Computed values

Q: What does r²SCAN give for trigonal HfBaRb₂Ge₂O₈ (P3̄m1)?
A: The formation energy is -2.50 eV/atom.

Task: estimate the r²SCAN+D4 result for tetragonal SCl₃F (I4̄2m).
Answer: formation energy -0.66 eV/atom

Q: What does r²SCAN give for orthorhombic MoMnN₂ (Pbcm)?
A: The formation energy is -0.63 eV/atom.

Q: What does r²SCANh give for orthorhombic TiMg₄SiO₈ (Pmn2₁)?
A: The formation energy is -3.10 eV/atom.

Q: What does r²SCAN+U give for monoclinic Cr₂Si₂O₇ (C2/m)?
A: The formation energy is -2.70 eV/atom.

Task: estimate the r²SCAN+rVV10 result for trigonal PbAgI₃ (P3̄1m).
Answer: formation energy -0.52 eV/atom

Task: estimate the PBE result for cubic PdMnF₆ (Fm3̄m).
Answer: formation energy -1.86 eV/atom

Q: What does r²SCAN+U give for monoclinic V₃NbO₈ (Cm)?
A: The formation energy is -2.62 eV/atom.